Computed values

| Formula | Space group | Case | Method | Calculated lowest direct band-gap energy E_dir [eV] |
|---|---|---|---|---|
| Sc3AlO6 | R3 | - | DFT-HSE06 | 6.333 |
| AlGa2P3 | I-4m2 | +2% biaxial strain in the (001) plane | GW (G₀W₀@PBE) | 2.135 |
| MgLa2TiO6 | P21/c, no. 14 | P = 3 GPa | DFT-PBE | 3.254 |
| Cu4In3ScO8 | P2/m, no. 10 | - | DFT-HSE06 | 2.159 |